crystal & symmetry & functional & result \\
\hline
L21 Ru$_{2}$TiGe & - & DFT (r2SCAN) & lowest antisite pair formation energy 1.57 eV \\
TmCu3I3Cl3 & P-31m & DFT (r2SCAN) & compression modulus 13 GPa \\